GGA-PBEsol gives Cu₃O (copper oxide) [No. 182] a volume of 11 Å3/atom.
GGA-PBEsol predicts that GeSi₅ [No. 119] (-2.4% uniaxial strain along [001], other dimensions held) has a strain energy per atom of 5.584 meV per atom and a uniaxial stress (+ tensile, − compressive) of -3.670 GPa.